First-principles data

bare Pt(111) versus amorphous SiO2 with 4.1 OH per nm², initial uptake of dichlorobis(cyclopentadienyl)hafnium with no inhibitor, precursor at 10 Pa
functional: transition-state theory on r2SCAN+rVV10 (no better than guessing on published processes)
remark: this method missed its lab check on sticking probabilities; first steps on ideal surfaces, not a film's selectivity; one patch of a glass that a learned potential made; the limits are for a further step that takes 1 s or no time; the reference surface relaxed to a lower form; the slab has a lower form; this approach missed its lab check on selectivity; uptake on Pt(111) may be too high; uptake on SiO2 may be too low
lower limit of log10 of the uptake rate on Pt(111) over that on SiO2 (150 °C): 0.0
upper limit of log10 of the uptake rate on Pt(111) over that on SiO2 (150 °C): 2.0

4H-carborundum, N-O pair (N$_{\mathrm{C}}$–O$_{\mathrm{i}}$), 4H polytype, charge 0, spin 1/2, on the quasi-cubic site of C, about Cs symmetry, nucleus: C with 4 Si at 1.88 to 1.90 Å, 3.57 Å from the atom with the most spin
functional: HSE06 hybrid DFT
remark: this charge is never the stable one
principal ¹³C hyperfine value (smallest in size): 20.4 MHz
principal ¹³C hyperfine value (middle in size): 20.4 MHz
principal ¹³C hyperfine value (largest in size): 20.9 MHz
core-polarization part of the isotropic ¹³C hyperfine coupling: 0.62 MHz

surface step IrF* + H* → Ir* + HF* on an Ir(111) surface
functional: rev-vdW-DF2
remark: this method puts whole depositions too far uphill
reaction energy (each species adsorbed separately): 1.46 eV

gas-phase dissociative electron attachment e⁻ + RuCpMe(CO)2 → RuCp(CO)2 + CH3⁻
functional: r2SCAN-D4//ωB97X-D3(BJ)
remark: not checked against measurements
thermochemical threshold energy at 0 K: 2.30 eV